{"compound": "4H-SiC", "space_group": "P63mc", "system": "point defect Zn_Si, 4H polytype, charge -1, spin 1/2, on the hexagonal site of Si, about Cs symmetry, nucleus: C with 4 Si at 1.88 to 1.90 Å, 5.99 Å from the atom with the most spin, mean of 2 alike", "method": "r2SCAN on HSE06 geometries", "remark": "in a test radical the isotropic part was over 25% off the all-electron value", "isotropic ¹³C hyperfine coupling a [MHz]": 6.26, "axial ¹³C hyperfine coupling b (A∥ = a + 2b) [MHz]": 2.94}